First-principles data

Q: What does r2SCAN-D4//ωB97X-D3(BJ) give for the gas-phase ion-pair formation e⁻ + YCl2(NEt2) → YCl(NEt2)⁺ (rearranged) + Cl⁻ + e⁻ (remark: not checked against measurements)?
A: The thermochemical onset at 0 K is 7.24 eV.

Q: What does RPBE//rev-vdW-DF2 give for the reaction CH3CH2OH* → CH3CHOH* + H* on Ir(111) precovered with 1.9 (Cp) per nm² (1.61 nm² cell) (remark: not checked against measurements; the layer has a lower arrangement that the search missed)?
A: The reaction energy at infinite separation of the adsorbed species is 0.03 eV.

Q: What does LAK on r2SCAN geometries give for an In atom (bonded to 5 O; 3.75 Å from the defect) at an O vacancy holding two H (charge +2; as one H on metal and a hydroxyl; the missing O was bonded to 3 In and 1 Zn; nearest metals In at 2.1 Å, In at 2.1 Å, In at 2.6 Å, Zn at 2.9 Å and In at 3.2 Å) in indium zinc oxide (amorphous, 2 In per 1 Zn) (remark: such values missed their lab check, which had only other elements; a learned potential made the glass)?
A: The ¹¹⁵In C_Q is -105 MHz.

Q: What does r2SCAN meta-GGA give for an O atom (bonded to 2 In and 2 Ga; 3.10 Å from the defect) at an O vacancy (charge +2; the missing O was bonded to 2 In and 1 Ga; nearest metals In at 2.2 Å, In at 2.2 Å, Ga at 2.9 Å, In at 3.1 Å and Ga at 3.2 Å) in amorphous In-Ga oxide (In:Ga = 2:1) (remark: not checked against measurements; a learned potential made the glass; without the cell's charged background, about 0.2 eV higher per unit of positive charge; with the core hole its sign may differ)?
A: The ΔE$_B$(O 1s, initial state) with respect to the pristine-film O average is 0.28 eV and the defect-induced initial-state shift in the O 1s binding energy of the same atom is 0.04 eV.

Q: What does r2SCAN meta-GGA give for Sn_Cu substitution at the (112)[1$\bar{1}$0] STGB in θ-CuAl$_2$ (1.21 at/nm² of solute) (remark: not checked against measurements; may include another fault beside the boundary; a lower structure may exist)?
A: The segregation energy at the most favorable site relative to the corresponding bulk CuAl$_2$ site, negative if segregating is -0.45 eV.

Task: estimate the PBEsol on r2SCAN geometries result for Zr_Ru in a-Ru$_{50}$Ti$_{50}$ (avg. over sites) (remark: not checked against measurements; a learned potential made the glass; only 2 sites gave a value; sites were chosen for an easy hop of the host's atom).
Answer: binding energy to a neighboring Ru vacancy (positive = attractive) -0.08 eV

Task: estimate the rev-vdW-DF2 result for Mo(110) with H at the transition state for inward diffusion (end states: most stable surface site and most stable subsurface site down to 2.15 Å, moving atom: the most weakly adsorbed of 6 H per cell (10.7 nm⁻²), others remain adsorbed) (remark: rough, as the saddle is mainly a motion of other atoms; the saddle leads to a state with another adatom moved).
Answer: lower transverse-mode frequency of hydrogen in the rigid-lattice approximation 1286 1/cm and ν$_⊥$(H) (higher of two modes perpendicular to the path, fixed host) 1569 1/cm

Q: What does r2SCAN molecular dynamics give for one impact of a neutral 50 eV Ar atom on Si(100)-2×1 fully covered by H-Si-Si-H dimers (incident at 0° to the surface normal, trajectory 0.35 Å from H (height 1.4 Å above the top) and 0.28 Å from a top-level Si, 0 K slab, snapshot at peak projectile force) (remark: one trajectory, not a mean)?
A: The F$_{projectile}$ is 59.5 eV/Å, the distance between the projectile and the nearest Si atom is 1.42 Å, the height of the topmost host atom minus that of the projectile is -1.04 Å and the projectile's kinetic energy is 16.01 eV.

Task: estimate the DFT (PBEsol) result for diffusion of the interstitial Al along the Σ13 (510)[001] symmetric tilt grain boundary in rock-salt TiN (remark: not checked against measurements).
Answer: segregation energy relative to the same defect in bulk TiN (negative = favourable) -8.50 eV

Task: estimate the HSE06 on r2SCAN geometries result for a Zn atom (bonded to 4 O; 3.10 Å from the defect) at interstitial H (charge -1; as a hydroxyl; nearest metals Ga at 2.4 Å, Zn at 2.4 Å, Zn at 2.8 Å, Zn at 3.0 Å and Zn at 3.1 Å) in gallium zinc oxide (amorphous, 1 Ga per 5 Zn) (remark: such values missed their lab check; a learned potential made the glass; metals trap two of the electrons, and in HSE06 such forms are almost never as stable as charge +1; includes a lasting rearrangement of the glass).
Answer: ⁶⁷Zn C_Q -22.5 MHz

Q: What does r2SCAN+rVV10 give for a shorted capacitor of wurtzite Al0.86B0.14N (0001) between Nb-ended NbN(111) electrodes (8 cation planes thick, ordered alloy with zigzag chains of the rarer cation, rock-salt NbN strained to fit the film, single domain, at the interface that the polarization points away from) (remark: not checked against measurements; an electrode reconstructed; an interface reacted)?
A: The surface density of contacts between the film's N and the electrode's Nb is 25.1 per nm², the minimum d(N–Nb) across the interface (film N, electrode Nb) is 2.18 Å, the average N(film)–Nb(electrode) bond length is 2.44 Å, the surface density of contacts between the film's Al and the electrode's Nb is 19.7 per nm², the minimum d(Al–Nb) across the interface (film Al, electrode Nb) is 2.72 Å and the average Al(film)–Nb(electrode) bond length is 2.94 Å.

Task: estimate the HSE06 hybrid DFT result for a substitutional tungsten dopant in cubic diamond (C) (charge -1, spin 1/2, about D2d symmetry, nucleus: W with 12 C at 1.86 to 2.60 Å, part of the defect and with the most spin) (remark: transition-metal guests' couplings missed their lab check; much of the isotropic part may be the PAW potential's error; the PAW potential made test molecules' isotropic parts too large; the orbital term is left out, and may be large; the isotropic part lacks core polarization; in a test radical the isotropic part was over 25% off the all-electron value).
Answer: tungsten-183 isotropic HFCC -80.5 MHz

Task: estimate the r2SCAN meta-GGA result for a Zn atom (bonded to 5 O at 1.96 to 2.35 Å) in amorphous In-Zn oxide (In:Zn = 1:2) (defect-free, quenched sample 4) (remark: such values missed their lab check; a learned potential made the glass; the sign means little, as η is near 1).
Answer: ⁶⁷Zn C_Q 15.7 MHz and quadrupolar asymmetry parameter η$_Q$ 0.99

Q: What does r2SCAN meta-GGA give for AlP (space group F$\bar{4}$3m) (under (111)[11$\bar{2}$] shear, all other stress components relaxed)?
A: The minimum Al–P distance at maximum stress among atoms that are neighbors in the unstrained crystal is 2.35 Å and the largest separation of initially neighbouring aluminum and phosphorus atoms at the highest stress reached is 2.45 Å.

Q: What does r2SCAN meta-GGA give for Li on Al's site next to Si on Al's site in wurtzite AlN (space group P63mc) (charge -1, C1 symmetry, atom: the defect's Si, with 4 N as neighbours)?
A: The highest single-atom vibrational wavenumber with all other atoms frozen is 612 1/cm, the ν̃_E (intermediate-stiffness axis, all other atoms fixed) is 531 1/cm and the ν̃_E (softest axis, all other atoms fixed) is 519 1/cm.

Q: What does LAK on r2SCAN geometries give for an In atom (bonded to 6 O; to 5 O without the defect; 3.78 Å from the defect) at interstitial H (charge -1; as H on metal; nearest metals Zn at 1.6 Å, Ga at 1.8 Å, Ga at 2.6 Å, Ga at 3.2 Å and In at 3.2 Å) in amorphous multicomponent oxide with In, Ga and Zn cations in a mole ratio of 1:2:1 (remark: such values missed their lab check, which had only other elements; a learned potential made the glass; usually not the lowest form at this charge; includes a lasting rearrangement of the glass; the sign means little, as η is near 1)?
A: The ¹¹⁵In C_Q is 245 MHz.